Computed values

Within DFT (r2SCAN), Ta₃NbW₅ (Imm2) is found to have a volume of 16.7 Å3/atom.
Within hybrid DFT (HSE06), MgZn₂SSe₂ (Imm2) is found to have a volume of 23.0 Å3/atom.
Within DFT (LDA), Pb₂SeTe (C2/m) is found to have a volume of 29.5 Å3/atom.
Within DFT-PBEsol, Mg₆S₄TeSe (P1) is found to have a volume of 24.7 Å3/atom.